First-principles data

With HSE06, we obtain for wurtzite ZnS alloyed with Ca at 25% of the cation sites (relaxed lattice parameters and positions (zero stress), one Zn36Ca12S48 SQS, no configurational averaging) (remark: not checked against measurements) a static dielectric tensor component ε11 = ε22 at constant strain (3 ∥ c) of 8.33, an ε33^S (static) of 9.60, an ordinary component of the high-frequency dielectric tensor, E ⊥ c of 4.67 and an ε∞ parallel to c of 4.75.
Calculations on wurtzite GaN alloyed with Zn and Sn at 25% and 25% of the cation sites, respectively (relaxed lattice parameters and positions (zero stress), one Ga24Zn12Sn12N48 SQS, no configurational averaging) with r2SCAN+rVV10 (remark: not checked against measurements; the gap is narrow, which makes responses unsure) yield a static dielectric tensor component ε11 = ε22 at constant strain (3 ∥ c) of 11.99 and an ε33^S (static) of 13.33.
With r²SCAN, we obtain for wurtzite GaN alloyed with Cr at 8.33% of the cation sites (relaxed lattice parameters and positions (zero stress), one Ga44Cr4N48 SQS, no configurational averaging) (remark: not checked against measurements; the gap is narrow, which makes responses unsure) a static dielectric tensor component ε11 = ε22 at constant strain (3 ∥ c) of 10.65 and an ε33^S (static) of 12.26.
Calculations on wurtzite ZnS alloyed with Cd at 4.17% of the cation sites (relaxed lattice parameters and positions (zero stress), one Zn46Cd2S48 SQS, no configurational averaging) with HSE06 (remark: not checked against measurements) yield a static dielectric tensor component ε11 = ε22 at constant strain (3 ∥ c) of 8.13, an ε33^S (static) of 8.66, an ordinary component of the high-frequency dielectric tensor, E ⊥ c of 5.08 and an ε∞ parallel to c of 5.17.
Calculations on wurtzite GaN with Mg on 16.7% of the cation sites and Ti on 16.7% of the cation sites ((0001) film at +2% biaxial strain, one quasi-random Ga32Mg8Ti8N48 cell) with r²SCAN (remark: not checked against measurements) yield a static dielectric tensor component ε11 = ε22 at constant strain (3 ∥ c) of 11.46 and an ε33^S (static) of 13.32.
Calculations on wurtzite Zn0.67Mg0.33O with Ga on 8.33% of the cation sites and compensating vacancies on 4.17% of the cation sites (stress-free, one quasi-random Zn26Mg16Ga4O48 cell) with HSE06 (remark: not checked against measurements) yield a static dielectric tensor component ε11 = ε22 at constant strain (3 ∥ c) of 7.18 and an ε33^S (static) of 8.69.
Calculations on wz-ZnO with Ce and compensating vacancies on 4.17% and 4.17% of the cation lattice sites, respectively (relaxed lattice parameters and positions (zero stress), one Zn44Ce2O48 SQS, no configurational averaging) with r²SCAN (remark: not checked against measurements) yield a static dielectric tensor component ε11 = ε22 at constant strain (3 ∥ c) of 10.46 and an ε33^S (static) of 11.19.